Formula, System, Method, Remark, "Binding energy of one atom to the rest of the adsorbed cluster, relative to an isolated adatom (positive if bound) [eV]"
"a 6-atom Cu cluster on Si(111), with one CH3 on each top Si atom", "lowest form found, unreacted with the surface", DFT-PBEsol, the same calculation in r2SCAN+rVV10 missed its lab check; an atom lies within the surface; may include a change of the surface itself; includes the cost of raising sunken adatoms to the surface, 0.64